First-principles data

With r2SCAN+U, we obtain for SrMn2O6 in P-31m a d ln M/d ln V of 0.95 and a K of 96.3 GPa.
Calculations on Ca3Zn2In3 in #63 with r2SCAN meta-GGA yield a Re εr at 633 nm wavelength of -8.5 and an absorptive part ε2 of the complex permittivity for 633 nm light of 18.
Calculations on ScAg2Au in #59 with r2SCAN meta-GGA yield a L* of 78, an a* value of -1, a b* of 8 and a CIELAB chroma of 8.
With r2SCAN meta-GGA, we obtain for MgMnPt2 in P4/mmm a Mn quadrupolar coupling constant CQ (absolute value) of 16.5 MHz and a highest ν_NQR(Mn) of 4.94 MHz.
Calculations on K2RuONBr5 in #62 with r2SCAN+rVV10 yield a Vzz(K) of 0.65 ×10²¹ V/m², a K quadrupolar asymmetry parameter ηQ of 0.75, a K quadrupolar coupling constant CQ (absolute value) of 0.945 MHz, a highest ν_NQR(K) of 0.515 MHz, a Vzz(Ru) of 3.55 ×10²¹ V/m² and a Ru quadrupolar asymmetry parameter ηQ of 0.08.
Calculations on Cs2GdYS4 in #164 with HSE06 hybrid DFT yield a calculated minimum direct band gap of 3.11 eV.
Calculations on SrHf2F10 in C2/c with r2SCAN shifted to the HSE06 gap yield a refractive index at 589 nm in a direction 4° from the a axis of 1.49, an index of refraction at 589 nm almost perpendicular to the ab-plane of 1.50 and an index of refraction along b at a wavelength of 589 nm of 1.51.
With r2SCAN+rVV10, we obtain for La6SbAs2Te3 in #12 a mean Bader atomic volume of lanthanum of 24.1 Å3, a mean Bader atomic volume of antimony of 42.5 Å3, a mean Bader atomic volume of arsenic of 36.4 Å3 and a mean Bader atomic volume of tellurium of 43.1 Å3.
Calculations on La8Ru3Rh in #8 with r2SCAN meta-GGA yield a Vzz(Rh) of 4.22 ×10²¹ V/m² and a Rh quadrupolar asymmetry parameter ηQ of 0.67.
Calculations on CaY2HfAs4 in P2/m with r2SCAN meta-GGA yield a bare conduction-electron plasma energy Ep of 2.06 eV, a minimum Drude plasma frequency over polarization directions of 1.97 eV, a lowest plasmon energy ħω_pl of 16.88 eV, a fraction of incident sunlight absorbed by an opaque specimen of 61 %, a visible transmittance T_vis at a film thickness of 10 nm of 34 % and a width of the energy range where the principal components of Re ε differ in sign of 0.00 eV.
Calculations on Ba3PbBr8 in #139 with r2SCAN+rVV10 yield a Vzz(Pb) of 0.05 ×10²¹ V/m², a Pb quadrupolar asymmetry parameter ηQ of 0.00, a Vzz(Br) of 6.26 ×10²¹ V/m², a Br quadrupolar asymmetry parameter ηQ of 0.06, a Br quadrupolar coupling constant CQ (absolute value) of 46.8 MHz and a highest ν_NQR(Br) of 23.4 MHz.
Calculations on parkerite-type Pd3Bi2Se2 with r2SCAN meta-GGA yield an E_form of -0.4 eV atom⁻¹.
With HSE06 hybrid DFT, we obtain for MgPdSn in #189 a calculated VBM–CBM gap of 0.0 eV.
Calculations on PdTeSe in #156 with r2SCAN+rVV10 yield a bulk modulus K of 68 GPa.
With r2SCAN meta-GGA, we obtain for RhPtZnGa in #216 an ε″ (interband, 0.5 eV) of 21, an ε″ (interband, 0.75 eV) of 23, an ε″ (interband, 1 eV) of 19, an ε″ (interband, 1.25 eV) of 17, an ε″ (interband, 1.5 eV) of 16 and an ε″ (interband, 2 eV) of 14.
Calculations on Al2MoO4(SeO3)2 in #62 with r2SCAN + spin-orbit coupling yield a valence-band spin splitting of 0.00 meV, a valence-band linear Rashba/Dresselhaus spin-splitting coefficient of 0.00 eV Å, a conduction-band spin splitting Δc of 0.00 meV and a conduction-band spin-splitting constant α of 0.00 eV Å.
Calculations on CdSe6Br2 in C2/m with r2SCAN+rVV10 yield an electron effective mass along b of 0.41 m_0, an electron m* at 11° relative to [10−1] of 0.52 m_0 and an electron m* at 31° relative to [101] of 3.2 m_0.
Calculations on Pd8Bi3Te in #8 with r2SCAN meta-GGA yield a cell volume per atom of 20 Å³ per atom.
With r2SCAN+rVV10, we obtain for Hf2GaTe in #63 a mean Bader atomic volume of hafnium of 16.8 Å3, a mean Bader atomic volume of gallium of 19.2 Å3 and a mean Bader atomic volume of tellurium of 33.3 Å3.
Calculations on K2Se5 (dipotassium pentaselenide) in #12 with r2SCAN meta-GGA yield a band gap Eg neglecting spin-orbit coupling (r2SCAN) of 0.91 eV.
Calculations on the 99Ru nuclear gamma resonance (NGR) spectrum of Ba2NiRuO6 in #166 with r2SCAN meta-GGA yield an average isomer shift relative to Ru metal of 0.22 mm/s.
With r2SCAN meta-GGA, we obtain for Ca3Ag8Zn3 in Immm a width of the energy range where the principal components of Re ε differ in sign of 0.00 eV and an interband ε2 averaged over 800–2500 nm of 51.
Calculations on NaNdFeWO6 in #4 with r2SCAN+U yield a Vzz(Na) of -0.66 ×10²¹ V/m², a Na quadrupolar asymmetry parameter ηQ of 0.79, a Na quadrupolar coupling constant CQ (absolute value) of 1.65 MHz, a highest ν_NQR(Na) of 0.905 MHz, a Vzz(Fe) of 16.2 ×10²¹ V/m² and a Fe quadrupolar asymmetry parameter ηQ of 0.02.
Calculations on MgSn3 in #221 with r2SCAN meta-GGA yield a D(EF) with spin-orbit interaction of 0.34 per eV per atom.